Simulation summary

1. gaseous GeH2Et, name: ethyldihydridogermanium: ωB97M-V//ωB97X-D3(BJ) energy of the optimised cation relative to the vertically ionised molecule -0.82 eV, anion relaxation energy (E_relaxed − E_neutral geometry) -0.60 eV
2. initial complex of Rh(CH₂CHCH₂)(CO)₂ with AlCl₃ on the gas-phase ligand-exchange pathway to RhCl(CO)₂ + Al(CH₂CHCH₂)Cl₂, singlet: r2SCAN-D4//ωB97X-D3(BJ) (remark: not checked against measurements) enthalpy at 298 K with respect to the infinitely separated reactants -101.1 kJ/mol
3. gas-phase dissociation SiEtCl2⁻ → SiEtCl + Cl⁻: ωB97M-V//ωB97X-D3(BJ) (remark: not checked against measurements) dissociation energy at 0 K 1.99 eV
4. Mg and Ti co-doped wurtzite GaN (8.33% and 8.33% of cation sites, respectively), (0001) film at -2% biaxial strain, one quasi-random Ga40Mg4Ti4N48 cell, single domain: r2SCAN meta-GGA (remark: not checked against measurements) elastic constant C11 359 GPa, elastic constant C12 159 GPa, elastic constant C13 110 GPa, elastic constant C33 381 GPa, elastic constant C44 83 GPa